Simulation summary

GGA-PBEsol run on bcc Fe in Im-3m finished: unit-cell edge length a = 2.787 Å, mass per unit volume = 8.568 g cm⁻³, mean nearest-neighbor separation = 2.414 Å, shortest Fe–X distance (X in the first shell) = 2.414 Å, longest center-to-vertex distance in the Fe coordination polyhedron = 2.414 Å; vs experiment: a = 2.866 Å (bcc, ferrite phase in carbon steel), density = 7.87 g/cm³ (α, bcc, 298 K)
r²SCAN run on orthorhombic LaCoO3 in Imma, -3% biaxial strain parallel to (010) finished: net spin moment = 0.29 μB per atom; vs experiment: LaCoO3 (perovskite, pseudocubic): saturation moment per atom = 0.7 μB (10 K, per Co, at 25 kOe in plane; epitaxial film, tensile-strained on SrTiO3/Si(100), SQUID magnetometry)